First-principles data

HSE06 ΔSCF on r2SCAN geometries run on amorphous InZnO_x (In/Zn = 2/1), In atom (neighbours O at 2.10, 2.13, 2.16, 2.16, 2.22 and 2.54 Å; nearest metal In at 3.13 Å; 2.95 Å from the defect) at interstitial H (charge +1; as a hydroxyl; nearest metals In at 2.6 Å, Zn at 2.6 Å, In at 2.7 Å, In at 2.7 Å and In at 3.0 Å) (remark: not checked against measurements; a learned potential made the glass; includes a lasting rearrangement of the glass; without the cell's charged background, about 0.2 eV higher per unit of positive charge) finished: EB(In 3d) − ⟨EB(In 3d, defect-free film)⟩ = -0.02 eV